Cu2ZnGeSe2S2 (space group #31), 300 K by r2SCAN meta-GGA -> lattice thermal conductivity within one 100 nm grain (a) 2.7 W/(m K), lattice thermal conductivity within one 100 nm grain (b) 2.1 W/(m K), lattice thermal conductivity within one 100 nm grain (c) 2.7 W/(m K)
Ag3GeSe2S2 (space group #5), 300 K by r2SCAN meta-GGA (remark: metallic, and in good metals electrons carry most of the heat; the lattice part leaves out scattering by electrons, so may be too high) -> lattice thermal conductivity within one 100 nm grain (a) 0.59 W/(m K), lattice thermal conductivity within one 100 nm grain (b) 0.51 W/(m K), lattice thermal conductivity within one 100 nm grain (c) 0.53 W/(m K)
CaFeO2Cl (space group #12), 300 K by r2SCAN+U -> lattice thermal conductivity within one 100 nm grain (a) 3.8 W/(m K), lattice thermal conductivity within one 100 nm grain (b) 5.5 W/(m K), lattice thermal conductivity within one 100 nm grain (c) 1.8 W/(m K)
SrBe3O4 (space group #190), 600 K by r2SCAN meta-GGA -> lattice thermal conductivity within one 100 nm grain (a) 5.2 W/(m K), lattice thermal conductivity within one 100 nm grain (b) 5.2 W/(m K), lattice thermal conductivity within one 100 nm grain (c) 4.4 W/(m K)